Calculated properties

According to PET-OMAD-S (machine-learned potential), WRu$_2$Cu (space group Fm-3m, no. 225) has a lowest zone-centre optic mode frequency (negative when imaginary) of 137.8 1/cm.

At the DFT (r2SCAN) level, ZrAuCu$_4$ (space group F-43m, no. 216) (under biaxial strain of +0.8% in the (111) plane) shows a lowest zone-centre optic mode frequency (negative when imaginary) of 102.0 1/cm.

At the DFT (PBEsol) level, Ga3AlAsSb3 (space group Cm) shows a lowest zone-centre optic mode frequency (negative when imaginary) of 45.32 1/cm.

According to WC, Ti$_3$Bi (space group Pm-3n, no. 223) has a lowest zone-centre optic mode frequency (negative when imaginary) of 65.54 1/cm.

According to DFT (PBEsol), Cs$_2$GeP$_2$ (space group Ibam, no. 72) (under biaxial strain of -2.4% in the (100) plane) has a lowest zone-centre optic mode frequency (negative when imaginary) of 41.82 1/cm.

According to DFT (PBEsol), CuAl2-type diiron boride has a lowest zone-centre optic mode frequency (negative when imaginary) of 165.5 1/cm.

At the DFT (r2SCAN) level, Mg$_2$BeCdS$_4$ (space group R3m, no. 160) shows a lowest zone-centre optic mode frequency (negative when imaginary) of 24.55 1/cm.

At the DFT (PBEsol) level, Ag$_4$SnSb (space group P4/mmm, no. 123) (under biaxial strain of +1% in the (110) plane) shows a lowest zone-centre optic mode frequency (negative when imaginary) of 42.85 1/cm.

At the DFT (r2SCAN) level, ordered NbGa$_{0.5}$Al$_{1.5}$ (space group R-3m, no. 166) (cell parameters taken from Hf$_2$GaAl$_3$) shows a lowest zone-centre optic mode frequency (negative when imaginary) of 78.83 1/cm.

At the PET-OMat-S (machine-learned potential) level, Ti$_2$PdNi$_3$Al$_2$ (space group P-4m2, no. 115) (shear strain of +4.5% between the [001] and [100] directions) shows a lowest zone-centre optic mode frequency (negative when imaginary) of 74.11 1/cm.

According to DFT (LDA), stannite Cu$_2$HgSnSe$_4$ (under uniaxial strain of +1.5% in the [110] direction) has a lowest zone-centre optic mode frequency (negative when imaginary) of 37.92 1/cm.

At the DFT (PBEsol) level, InCu$_4$Sn (space group F-43m, no. 216) shows a lowest zone-centre optic mode frequency (negative when imaginary) of 56.46 1/cm, an e-ph coupling constant of 0.274 and a mean free path l$_e$ of conduction electrons at 300 K of 15.96 nm.